thallium indium disulfide-III; r2SCAN+rVV10; modulus of rigidity 27 GPa; modulus of elasticity 70 GPa